Computed values

| Compound | Space group | System | Theory | Remark | Result | experimental value |
|---|---|---|---|---|---|---|
| Mg2Zn3S5 | Imm2 | +0.5% uniaxial strain along [010] | DFT-HSE06 | - | calculated lowest direct bandgap 3.660 eV; energy relative to the unstrained structure 0.072 meV atom⁻¹; stress along the uniaxial loading direction (positive for tension) 0.381 GPa | - |
| Mg2CdZnS4 | P3m1 | +2.4% biaxial strain in the (0001) plane | WC | - | calculated lowest direct bandgap 1.778 eV | - |
| monoclinic Ca4GeTe2S3 | C2 | -1.6% uniaxial strain along [100] | DFT-HSE06 | - | calculated lowest direct bandgap 2.631 eV; energy relative to the unstrained structure 1.785 meV atom⁻¹; stress along the uniaxial loading direction (positive for tension) -1.282 GPa | - |
| hexagonal AlPO4 | P6422 | +2% biaxial strain in the (0001) plane, other dimensions held | DFT (LDA) | - | calculated lowest direct bandgap 5.273 eV | - |
| orthorhombic ZrAgScSe4 | Imma | - | PBE0 | - | calculated lowest direct bandgap 1.641 eV | - |
| C6H8N3O5Re | P-1 | at 6 GPa | rVV10 | doubtful: two programs disagree under rVV10 | calculated lowest direct bandgap 2.956 eV | - |
| monoclinic ordered In0.2Ga0.8N | Cm | at 6 GPa | DFT-HSE06 | - | calculated lowest direct bandgap 2.397 eV | In0.2Ga0.8N (alloy, P63mc): band gap = 2.4 eV (film, 298 K, n-type, corrected for Fermi energy using interpolated electron mass, resonant Raman scattering) |
| BaC4O4 | I41/amd | - | MS0 | - | calculated lowest direct bandgap 4.635 eV | - |
| trigonal CdHg5S3Se3 | P3m1 | on the lattice of Hg5ZnS3Se3 | DFT-HSE06 | - | calculated lowest direct bandgap 0.256 eV | - |
| tetragonal BeNaSb | P4/nmm | on the lattice of NaBeAs | DFT (LDA) | - | calculated lowest direct bandgap 0.931 eV | - |
| triclinic InAlFe3Si3 | P-1 | - | GW (G₀W₀@HSE06) | - | calculated lowest direct bandgap 1.179 eV | - |
| rhombohedral LaFCl2 | R3m | +0.5% uniaxial strain along [1-100] | HSE06+D3 | doubtful: two programs disagree under rev-vdW-DF2 | calculated lowest direct bandgap 6.193 eV | - |
| orthorhombic Al3BAs3Sb | Amm2 | -3% uniaxial strain along [001] | DFT (LDA) | - | calculated lowest direct bandgap 0.827 eV | - |
| hexagonal NiSrO3 | P63/mmc | - | DFT-HSE06 | - | calculated lowest direct bandgap 3.324 eV; hole conductivity effective mass (directional harmonic mean) 2.588 m₀ | - |
| KAlSe2 | I4/mcm | +2.4% biaxial strain in the (001) plane | B3LYP | - | calculated lowest direct bandgap 4.334 eV; optical transition energy (median) 7.396 eV | - |
| rhombohedral BiBa2I | R-3m | - | WC | - | calculated lowest direct bandgap 1.004 eV | - |
| triclinic C26H17F2NO4 | P-1 | at 4 GPa | HSE06+D3(BJ) | doubtful: the cell isn't fully relaxed | calculated lowest direct bandgap 3.631 eV | - |
| Al2Ti2O7 | C2/c | at 3 GPa | DD-RSH-CAM | - | calculated lowest direct bandgap 7.116 eV | - |
| orthorhombic AlGa2N2P | Imm2 | - | DFT-PBEsol | doubtful: the gap is so narrow that the bands may be crossed or inverted | calculated lowest direct bandgap 0.200 eV | - |
| monoclinic C4Br2F6Te | C2/c | at 3 GPa | CAM-B3LYP+SOC | - | calculated lowest direct bandgap 6.115 eV | - |
| triclinic C10H4N2S2 | P-1 | at 4 GPa | HSE06+D3(BJ) | - | calculated lowest direct bandgap 2.574 eV; hole conductivity effective mass (directional harmonic mean) 1.169 m₀ | - |
| MgCd4S3Te2 | R3m | - | DFT-r2SCAN | - | calculated lowest direct bandgap 0.587 eV | - |
| C8H14O4 | P1 | +1% biaxial strain in the (010) plane | r2SCAN0 | - | calculated lowest direct bandgap 8.010 eV | - |
| ecandrewsite (TiZnO3) | - | +1% biaxial strain in the (0001) plane | mBJ | - | calculated lowest direct bandgap 4.046 eV | unstrained TiZnO3 (R-3): band gap = 3.1 eV |
| HfTiS3Se | Cm | +1.8% shear strain between [001] and [010] | HSE06+D3 | - | calculated lowest direct bandgap 0.923 eV; energy relative to the unstrained structure 1.277 meV atom⁻¹; shear stress component 1.033 GPa | - |
| Mg2ZrTiO6 | P4/mmm | - | revTPSS | - | calculated lowest direct bandgap 1.041 eV | - |
| monoclinic MoPb3O6 | C2/m | - | M06-SX | - | calculated lowest direct bandgap 2.357 eV | - |
| rhombohedral InCu2TlCl6 | R-3 | -2.25% uniaxial strain along [11-20], other dimensions held | WC | - | calculated lowest direct bandgap 1.387 eV | - |
| orthorhombic BaP2O4H4 | Ccce | -0.5% uniaxial strain along [001] | DFT (LDA) | - | calculated lowest direct bandgap 4.856 eV | - |
| β-acetonitrile (C2H3N) | - | at 4 GPa | HSE06+D3 | - | calculated lowest direct bandgap 7.821 eV; hole conductivity effective mass (directional harmonic mean) 1.328 m₀ | - |
| rhombohedral Rh3Li2NaS6 | R-3 | +1.6% uniaxial strain along [0001] | DFT (LDA) | - | calculated lowest direct bandgap 0.923 eV | - |
| trigonal HgCuLuAs2 | P3m1 | - | DFT-r2SCAN | doubtful: the gap is so narrow that the bands may be crossed or inverted | calculated lowest direct bandgap 0.052 eV | - |